Simulation summary

RPBE//r2SCAN+rVV10 run on reconstructed clean C54-TiSi2(001) after adsorption of 3.8 N per nm², reaction N(g) → N(surface), A = 1.57 nm² per surface cell (remark: not checked against measurements; a rebuilt layer, which a real surface needn't reach) finished: mean reaction energy (from zero up to this coverage) = -6.11 eV
RPBE//r2SCAN+rVV10 run on GaN(0001), with NH2 on three in four of the top Ga atoms and NH3 on the rest, after adsorbing 1.0 HF per nm², reaction HF(g) → HF(surface, split or whole), 1.05 nm² cell (remark: not checked against measurements; the polar slab has an unscreened field) finished: mean reaction energy (from zero up to this coverage) = -1.55 eV
rev-vdW-DF2//r2SCAN+rVV10 run on S/Ge(100), coverage 3.1 S nm⁻², adsorbed on the clean p(2×2) buckled-dimer reconstruction, reaction H2S(g) → S(surface) + H2(g), A = 1.28 nm² per surface cell (remark: r2SCAN+rVV10 missed its lab check on metals; a rebuilt layer, which a real surface needn't reach) finished: mean reaction energy (from zero up to this coverage) = -0.89 eV
rev-vdW-DF2//r2SCAN+rVV10 run on bare Nb(110) following oxygen adsorption, 1.1 × 10¹⁴ cm⁻² O added, reaction H2O(g) → O(surface) + H2(g), A = 0.92 nm² per surface cell (remark: r2SCAN+rVV10 missed its lab check) finished: mean reaction energy (from zero up to this coverage) = -2.45 eV
rev-vdW-DF2//r2SCAN+rVV10 run on initially clean TiN(100) after adsorption of 1.4 I atoms per nm², reaction HI(g) → I(surface) + 1/2 H2(g), A = 0.71 nm² per surface cell (remark: not checked against measurements) finished: mean reaction energy (from zero up to this coverage) = -1.79 eV
r2SCAN+rVV10 run on bare Ru(10-10) following hydrogen adsorption, 4.4 × 10¹⁴ cm⁻² H added, reaction 1/2 H2(g) → H(surface), A = 0.92 nm² per surface cell (remark: this method missed its lab check; its electronic state is in doubt; r2SCAN+rVV10's magnetism here may be an artefact) finished: mean reaction energy (from zero up to this coverage) = -0.64 eV, mean reaction energy (from 2.2 per nm² up to this coverage) = -0.64 eV
r2SCAN+rVV10 run on initially clean monoclinic WO3(001) with 0.9 HBr per nm² adsorbed, reaction HBr(g) → HBr(surface, split or whole), A = 1.08 nm² per surface cell (remark: not checked against measurements) finished: mean reaction energy (from zero up to this coverage) = -0.79 eV
RPBE//r2SCAN+rVV10 run on rearranged clean β-Si3N4(0001) + 18.7 H(ads) per nm², reaction H(g) → H(surface), A = 1.50 nm² per surface cell (remark: not checked against measurements; a rebuilt layer, which a real surface needn't reach; its edge-sharing tetrahedra may be unusually reactive) finished: mean reaction energy (from zero up to this coverage) = -2.86 eV